Computed values

At the the study of doping limits (r2SCAN+rVV10, against HSE06's band edges) level, Ba2ZnP2 [Ibam] shows an n-type doping limit below the conduction band minimum of 0.07 eV and a Fermi-level limit for hole doping, measured upward from the top of the valence band of -0.17 eV. At the the study of doping limits (r2SCAN+rVV10, against HSE06's band edges) level, AuInSe2 [R-3m] shows an n-type doping limit below the conduction band minimum of 0.06 eV. According to the study of doping limits (r2SCAN+rVV10, against HSE06's band edges), CsAuGeSe3 [C2/m] has an n-type doping limit below the conduction band minimum of 0.149 eV. According to the study of doping limits (r2SCAN, against HSE06's band edges), orthorhombic La2TiO5 has an n-type doping limit below the conduction band minimum of 0.25 eV and a Fermi-level limit for hole doping, measured upward from the top of the valence band of 1.71 eV.